We ran r²SCAN on Sc6SeS5 (C2/m) and found that its computed band gap E_g is 0.00 eV.

We ran HSE06 on a chemically disordered alloy of Mg0.5Zn0.5SiP2 (I-42d) and found that its computed band gap E_g is 2.01 eV.

We ran r²SCAN+rVV10 on Ba1 Ir1 Sr2 (Cmcm) and found that its computed band gap E_g is 0.00 eV.

We ran HSE06 on a random alloy of Mo0.25W0.75O3 (P21/c) and found that its computed band gap E_g is 2.86 eV.

We ran r²SCAN on C3 Nb2 Ta1 (C2/m) and found that its computed band gap E_g is 0.00 eV.

We ran r²SCAN on As1 Ce1 Pd1 (P63/mmc) and found that its computed band gap E_g is 0.00 eV.

We ran r²SCAN on Lu2 O6 Sr3 (I4/mmm) and found that its computed band gap E_g is 3.13 eV.

When a chemically disordered alloy of Sc0.969Al0.031N (Fm-3m) is calculated with HSE06, the computed band gap E_g is 0.97 eV.

When Tl2NiI4Br2 (C2/m) is calculated with r²SCAN+U+rVV10, the computed band gap E_g is 0.00 eV.

We ran HSE06 on a random alloy of CuAl0.25Fe0.75S2 (I-42d) and found that its computed band gap E_g is 1.58 eV.

We ran HSE06 on a random alloy of Mg0.25Pd0.75F2 (P42/mnm) and found that its computed band gap E_g is 3.35 eV.

When Ba1 Ca1 Pd1 (Pmma) is calculated with r²SCAN+rVV10, the computed band gap E_g is 0.00 eV.